First-principles data

## ordered Hf0.8Zr0.2Se2 (space group C2/m)
r²SCAN+D3(BJ) results
harmonic mean of the directional hole effective masses: 0.551 m_e

## GeSe (space group R-3m), sheet, 2 layers thick
LDA results
harmonic mean of the directional hole effective masses: 0.223 m_e

## PtS2 (space group R-3m), sheet, 2 layers thick
SCAN results
harmonic mean of the directional hole effective masses: 0.930 m_e

## ordered PbIn0.5Ga1.5O4 (space group R-3m)
PBEsol results
harmonic mean of the directional hole effective masses: 0.934 m_e
alloy formation enthalpy from the Fd-3m parent compounds PbIn2O4 and PbGa2O4: -15.35 meV per atom

## LiTlCl4 (space group C2/m), sheet, 2 layers
r²SCAN+D4 results
remark: doubtful
harmonic mean of the directional hole effective masses: 1.520 m_e

## RbSc5Te2Se6 (space group Cm)
r²SCAN results
harmonic mean of the directional hole effective masses: 0.314 m_e
alloy formation enthalpy from the C2/m parent compounds RbSc5Te8 and RbSc5Se8: 16.33 meV per atom

## TaS2H (space group R3m)
SCAN results
harmonic mean of the directional hole effective masses: 0.797 m_e

## Mg5S3TeSe (space group Imm2)
TASK results
harmonic mean of the directional hole effective masses: 0.444 m_e

## LuSc3H4O4Se4 (space group Cm)
PBEsol results
harmonic mean of the directional hole effective masses: 0.636 m_e
alloy formation enthalpy from the P21/m parent compounds LuHOSe and ScHOSe: 3.387 meV per atom

## Ag2CdP2S6 (space group C2/c), sheet, 2 layers thick
r²SCAN+D3(BJ) results
remark: doubtful
harmonic mean of the directional hole effective masses: 1.065 m_e

## epsilon-InSe, sheet, 1 monolayer
optB88-vdW results
harmonic mean of the directional hole effective masses: 3.879 m_e

## Mn2NiO8 (space group P-3)
LDA results
remark: doubtful: the gap is so narrow that the bands may be inverted
harmonic mean of the directional hole effective masses: 1.468 m_e

## MgBiS2Br (space group C2/m)
GLLB-SC results
harmonic mean of the directional hole effective masses: 1.553 m_e

## ordered InP0.4As0.6 (space group I-4m2)
r²SCAN results
harmonic mean of the directional hole effective masses: 0.084 m_e

## PdTl2Br6 (space group Fm-3m)
r²SCAN results
remark: doubtful
harmonic mean of the directional hole effective masses: 1.171 m_e

## KIn2ClBr2 (space group I4/mmm)
HLE16 results
harmonic mean of the directional hole effective masses: 0.524 m_e

## Cs2SnCl4I2 (space group I4/mmm)
r²SCAN results
harmonic mean of the directional hole effective masses: 1.210 m_e

## ScSe2 (space group P-1), sheet, 1 monolayer
SCAN+rVV10 results
remark: doubtful
harmonic mean of the directional hole effective masses: 0.874 m_e

## TiRuIrAl (space group F-43m)
r²SCAN results
harmonic mean of the directional hole effective masses: 0.184 m_e

## Cd2Hg2ZnSe4S (space group Cm)
r²SCAN results
harmonic mean of the directional hole effective masses: 0.128 m_e
alloy formation enthalpy from the Cm parent compounds Cd2Hg2ZnS5 and Cd2Hg2ZnSe5: 4.277 meV per atom

## SnSSe (space group C2/c), sheet, 3 layers
mBEEF results
harmonic mean of the directional hole effective masses: 0.778 m_e

## Y2SSe2 (space group Immm)
LDA results
harmonic mean of the directional hole effective masses: 0.362 m_e

## Cs2SnCl3Br (space group I4mm)
r²SCAN+SOC results
harmonic mean of the directional hole effective masses: 0.235 m_e

## ordered MoSe0.75Te1.25 (space group Cm)
rev-vdW-DF2 results
harmonic mean of the directional hole effective masses: 1.763 m_e